Calculated properties

When the (110) surface plane of C11b AlCr2 in I4/mmm, tetragonal (10.3 Å thick film) is calculated with DFT (LDA) (remark: doubtful), the mean density of states in a window of roughly ±0.2 eV centred on EF is 0.844 states/eV per atom.

When a (001) film of AlN (about 8 Å thick, with Sc for the outermost Al) is calculated with DFT (r2SCAN), the IP is 2.39 eV.